K₃NaSn₂Zn₂ (space group Pm, No. 6), neutral K vacancy (site 3 of 3), 32-atom cell
functional: GGA-PBEsol
remark: doubtful: the moment doesn't fit the electron count, so bands are partly filled on this k-mesh
computed ε(lowest unoccupied) − ε(highest occupied): 0.000 eV

reidite (ZrSiO4) (space group I41/a), Ru substituting for Zr, 1 in 4
functional: HSE
computed ε(lowest unoccupied) − ε(highest occupied): 2.178 eV
cell spin magnetic moment: 2 μ_B
maximum site-projected spin moment: 1.416 μ_B

Al₂KNaSi₂ (space group P4mm, No. 99), Ge on the Al site, 1 in 16
functional: HSE
remark: doubtful: the step to a band edge, which was taken from another method's bands, may not hold here
computed ε(lowest unoccupied) − ε(highest occupied): 0.000 eV

CaGeO3 perovskite (space group Pnma), Cu substituting for Ca, 1 in 8
functional: r2SCANh
computed ε(lowest unoccupied) − ε(highest occupied): 2.235 eV
cell spin magnetic moment: 1 μ_B
maximum site-projected spin moment: 0.736 μ_B